Within DFT-r2SCAN, AgHg2GaSe2S2 (Cm) is found to have an average Ga-site bond length (4 nearest neighbors) of 2.383 Å. Ga2SeS (P2/m) was studied in DFT-HSE06, where its average Ga-site bond length (4 nearest neighbors) equals 2.414 Å. Within DFT-r2SCAN, AlGa3SbAs3 (Pm) is found to have an average Ga-site bond length (4 nearest neighbors) of 2.514 Å.